According to hybrid DFT (HSE06), Ti5Ir3Ga2 [P3m1] (remark: doubtful: it includes the strain energy of another functional's geometry) has an energy of formation of -0.40 eV/atom. At the rev-vdW-DF2 level, octafluoronaphthalene (C10F8) (+1.6% [010] uniaxial strain) (remark: doubtful) shows a mean electron mass of 7.44 m_e. According to AM05, tetragonal TaCo2Al5 [I4/mmm, no. 139] has a calculated band gap of 0.00 eV. At the WC level, B2PAs [R3m] (-1.2% biaxial strain in the (10-10) plane) shows a hole mass (harmonic mean over directions) of 0.256 m_e. At the DFT (r2SCAN) level, Ca3Al3Si2TaO14 [P321] shows a calculated smallest direct gap of 5.320 eV. According to DFT (r2SCAN), rhombohedral In2Al3AsP4 [R3m, no. 160] has a transverse speed of sound in a polycrystal of 3.370 km/s and an elastic Debye temperature of 392.8 K. According to DFT (r2SCAN), trigonal IrAgCoCu [P3m1, no. 156] (cell parameters taken from IrRhCoCu) has a mean distance to the nearest neighbour of 2.567 Å and a mean distance from the Ag site to its 12 nearest neighbours of 2.664 Å. At the B1WC level, orthorhombic GaAl5SbAs5 [Pmm2, no. 25] shows a calculated band gap of 1.75 eV. At the CAM-B3LYP level, In6WO12 [R-3] (+1.5% biaxial strain in the (11-20) plane) shows a calculated band gap of 6.62 eV. At the DFT (r2SCAN) level, orthorhombic Cu2PbS2Te [Imm2, no. 44] (external pressure of 0.5 GPa) (remark: doubtful: it relaxed to a cell whose proportions differ from the given one's by over 8%) shows a density of states within about 0.2 eV of the Fermi level of 0.760 states/eV per atom. According to SevenNet-l3i5 (machine-learned potential), In2FeCo9N3 [P-3m1] has a volume of 11.1 Å³/atom. According to DFT-LDA, trigonal AgCuF6 [P312, no. 149] (remark: doubtful: it includes the strain energy of another functional's geometry) has an energy of formation of -1.34 eV/atom. At the DFT (PBEsol) level, Co3Ni [P63/mmc] shows a net moment of 1.36 μB/atom. At the r²SCAN+D4 level, triclinic C6H6In2I2Se4 [P-1, no. 2] (external pressure of 1 GPa) shows a volume of 18.1 Å³/atom. At the PBEsol+SOC level, trigonal Ba3Ta2CrO9 [P-3m1, no. 164] shows a net moment of 0.13 μB/atom. According to SevenNet-l3i5 (machine-learned potential), CoP2O6 [P-31m] (remark: not the ground state) has a bulk modulus of 161 GPa. At the DFT (r2SCAN) level, orthorhombic Rb2I3BrF2 [Pmm2, no. 25] shows a volume of 34.2 Å³/atom. At the DFT (PBEsol) level, tetragonal SnHgSe2 [P4/mmm, no. 123] shows a lowest optical phonon at the zone centre (negative if imaginary) of 31.82 cm⁻¹. According to mBJ, rhombohedral InAlS3 [R3c, no. 161] has a hole mass (harmonic mean over directions) of 0.799 m_e. At the DFT (PBEsol) level, orthorhombic SrCu2O3 [Pmmn, no. 59] shows a longest distance from Cu to its first shell of neighbours of 1.962 Å. According to CHGNet 0.3.0 (machine-learned potential), cubic MnFe2Si [Fm-3m, no. 225] ((001) biaxial strain, ε∥ = +2%, ε⊥ = 0) has an energy relative to the unstrained cell of 8.935 meV/atom and a mean in-plane stress, positive in tension of 7.496 GPa. At the HSE06+D3 level, C4H6N4O3Se2 [P-1] (at 1 GPa) shows a calculated smallest direct gap of 4.219 eV. At the DFT (PBEsol) level, orthorhombic Bi5As4Te [Immm, no. 71] (external pressure of 2 GPa) shows a density of states within about 0.2 eV of the Fermi level of 0.334 states/eV per atom. According to hybrid DFT (HSE06), orthorhombic HfO2 [Pca2_1, no. 29] (-2.25% [001] uniaxial strain) has a mean electron mass of 1.62 m_e. According to SOGGA11, tetragonal PbGe2SeTe2 [I4/mmm, no. 139] (remark: doubtful) has a hole mass (harmonic mean over directions) of 0.196 m_e. At the DFT (r2SCAN) level, monoclinic La2PdPtAl2N2 [P2_1/m, no. 11] shows an energy of formation of -1.32 eV/atom. According to DFT (PBEsol), cubic PtSbS [P2_13, no. 198] (external pressure of 6 GPa) has a density of states within about 0.4 eV of the Fermi level of 0.410 states/eV per atom. According to r²SCAN0, orthorhombic Li2InBS4 [Ama2, no. 40] has a calculated band gap of 3.52 eV. At the DFT (PBEsol) level, W5Mo [C2/m] (+1.2% biaxial strain in the (100) plane) shows a volume of 15.9 Å³/atom. At the DFT (PBEsol) level, hexagonal Sc4GaC2Sb [P-6m2, no. 187] shows a bulk modulus of 100 GPa. At the DFT (r2SCAN) level, orthorhombic ordered Hf0.25Ti0.75Ge [Pmmm, no. 47] shows a density of states within about 0.2 eV of the Fermi level of 0.430 states/eV per atom. At the DFT (PBEsol) level, monoclinic SrCaPb2Te4 [P2/m, no. 10] shows a volume of 33.8 Å³/atom.